DFT results

When orthorhombic MgTe₂Zn [Pmn2₁] is calculated with PET-MAD-S 1.6 (machine-learned potential), the bulk modulus is 40 GPa.

When monoclinic CoPt₂Si₃ [P2₁/m] is calculated with PET-OMat-S (machine-learned potential), the bulk modulus is 189 GPa.

When tetragonal Hg₅SeTe₄ [I4̄] is calculated with PET-OMat-S+D3(BJ) (machine-learned potential), the bulk modulus is 40 GPa.

When monoclinic BrI₅IrLi₂ [Cm] is calculated with r2SCAN+D3(BJ), the bulk modulus is 17 GPa.

When CdSnSb2 [I-42d] is calculated with GAM, the bulk modulus is 30 GPa.

When hexagonal Ge₂SiTa₃V₃ [P6̄2m] is calculated with DFT-PBEsol, the bulk modulus is 202 GPa.

When Al2SeSCl2 [Pm] is calculated with rev-vdW-DF2, the bulk modulus is 26 GPa.

When tetragonal FePdPt₄ [P4/mmm] is calculated with EAM (force field), the bulk modulus is 250 GPa.

We ran DFT-HSE06 on cubic Mg₃NZn [Pm3̄m] and found that its bulk modulus is 75 GPa.

We ran DFT-r2SCAN on tetragonal GeMn₂Ta [P4/mmm] and found that its bulk modulus is 147 GPa.

When tetragonal MgPd₅Zn₂ [I4/mmm] is calculated with PET-OMAD-S (machine-learned potential), the bulk modulus is 146 GPa.

We ran PET-OMAD-S (machine-learned potential) on tetragonal Cu₄HfSi₈Ti₂Zr [I4mm] and found that its bulk modulus is 131 GPa.

When monoclinic CScY₂ [C2/c] is calculated with PET-OMAD-S (machine-learned potential), the bulk modulus is 57 GPa.

When LaY2Sc2 [P4/mbm] is calculated with PET-OMat-S (machine-learned potential), the bulk modulus is 38 GPa.

We ran PET-OMat-S (machine-learned potential) on Sc2PBi [P63/mmc] and found that its bulk modulus is 73 GPa.

We ran DFT-PBEsol on orthorhombic CuPd₂Pt [Cmcm] and found that its bulk modulus is 214 GPa.

We ran PET-MAD-S 1.6 (machine-learned potential) on rhombohedral MgSn₄Te₅ [R3̄m] and found that its bulk modulus is 39 GPa.

We ran PET-MAD-S 1.6 (machine-learned potential) on tetragonal Al₂CuLiSe₄ [I4̄2m] and found that its bulk modulus is 53 GPa.

When tetragonal Pt₇Ti [I4/mmm] is calculated with MEAM (force field), the bulk modulus is 271 GPa.

When hexagonal Ge₂Pd₃SiTi₃ [P6̄2m] is calculated with SevenNet-l3i5 (machine-learned potential), the bulk modulus is 147 GPa.

When orthorhombic Hg₅Se₃Te₂ [Imm2] is calculated with DFT-PBEsol, the bulk modulus is 47 GPa.

When tetragonal CuNi₂Ti₅ [I4/mmm] is calculated with DFT-HSE06, the bulk modulus is 141 GPa.

When orthorhombic CoO₃Te [Pnma] is calculated with DFT-PBEsol (remark: not the ground state), the bulk modulus is 112 GPa.

We ran DFT-PBEsol on monoclinic Se₅Te [C2] and found that its bulk modulus is 32 GPa.

When rhombohedral LaO₃Sc [R3c] is calculated with MACE-MPA-0 (machine-learned potential), the bulk modulus is 113 GPa.

We ran PET-OMAD-S+D3(BJ) (machine-learned potential) on Bi3Sb3S4Te5 [P1] and found that its bulk modulus is 45 GPa.

When hexagonal BiN₂Sc₄Sn [P6̄m2] is calculated with DFT-PBEsol, the bulk modulus is 112 GPa.

When tetragonal IrO₄Ru [I4₁md] is calculated with MACE-MPA-0 (machine-learned potential), the bulk modulus is 248 GPa.

When monoclinic NbO₄V [C2/m] is calculated with PET-OMat-S (machine-learned potential), the bulk modulus is 155 GPa.

When tetragonal GaScY [P4/nmm] is calculated with PET-MAD-S 1.6 (machine-learned potential), the bulk modulus is 69 GPa.

We ran DFT-PBEsol on monoclinic AgAu₂RbSe₂ [C2/m] and found that its bulk modulus is 15 GPa.

When orthorhombic AgPdSc [Cmcm] is calculated with DFT-PBEsol, the bulk modulus is 120 GPa.